DFT results

[DFT-PBEsol] triclinic Zr7C2N5 in P-1, neutral zirconium monovacancy (next to 6 N), 28-atom host supercell: electronic DOS in a window of about ±0.4 eV centered on the Fermi energy = 0.225 states/eV per atom